Simulation summary

Ti5N2 (C2/c), (510) surface | r2SCAN+rVV10 | electron work function: 4.21 eV
Ca2Cu2Ag (#65), (010) facet | r²SCAN | electron work function: 3.49 eV
post-perovskite NaIrO3, (010) facet | r2SCAN+rVV10 | electron work function: 2.29 eV
Ca3Pd2 (R-3), (11-20) surface | r2SCAN+rVV10 | electron work function: 2.74 eV
Cu4Ge (#87), (100) facet | r²SCAN | electron work function: 4.30 eV
Ca3Cu2Zn3 (Cmcm), (010) surface | r²SCAN | electron work function: 2.57 eV
Sc2Ni3P4 (#64), (101) facet, without spin polarization | r²SCAN | electron work function: 4.41 eV
Ti4VSi3 (P-31m), (10-11) surface | r²SCAN | electron work function: 3.59 eV
Ca2Mg2Al15 (#166), (01-12) facet | r²SCAN | electron work function: 3.87 eV
Ti3Mn2Rh (#164), (01-14) facet | r²SCAN | electron work function: 3.74 eV
Ba3Ru2O9 (#167), (11-26) facet | r²SCAN | electron work function: 4.89 eV
Zr2Cu (#12), (201) facet | r²SCAN | electron work function: 4.23 eV
Hf3Pd3Al2 (#12), (001) facet | r²SCAN | electron work function: 4.33 eV
KPtSb2 (#63), (100) facet | r2SCAN+rVV10 | electron work function: 3.47 eV
Mg2Ir5AlB2 (#127), (311) facet | r²SCAN | electron work function: 4.72 eV
D1a MoNi4, (231) facet, without spin polarization | r²SCAN | electron work function: 4.82 eV